Calculated properties

Compound  Symmetry  System  Method  Formation energy [eV per atom]
Ca3SrIrO6  R-3c  statistically disordered mixed crystal  r²SCAN  -2.56